According to r2SCAN meta-GGA, barium replacing hafnium next to an interstitial hydrogen atom in monoclinic hafnium dioxide (space group P2_1/c) (overall spin moment 0 μB when the defect charge is +1, 1 μB when it is 0) (remark: one charge is never the lowest (negative U); such energies were too low in their lab check) has a vertical emission energy if radiative (electron capture at charge +1) of 0.37 eV.